First-principles data

r2SCAN with independent particles and HSE06's gap predicts that BaMg3TiN4 in I41/a has an α at λ = 589 nm of 0.00 per μm. r2SCAN+rVV10 with independent particles and HSE06's gap predicts that ZrHg₃Te₂Br₆ in P2₁/c (gap: HSE06, wavelength: 589, thickness: 500) has an α at λ = 589 nm of 0.00 per μm.